DD-PBE0 on HSE06 geometries predicts that Ti on Hf's site next to Y on Hf's site in HfO2 (Pca21) (charge 0, spin 1/2, about C1 symmetry, nucleus: Hf with 7 O at 2.04 to 2.22 Å, 3.19 Å from the atom with the most spin) (remark: hardly checked against measurements for such a metal; a lower, rearranged state exists; the electron may be partly the host's own; the isotropic part lacks core polarization) has a ¹⁷⁷Hf isotropic hyperfine parameter a_iso of -5.22 MHz and a ¹⁷⁷Hf anisotropic hyperfine parameter b (A∥ = a + 2b) of -0.19 MHz.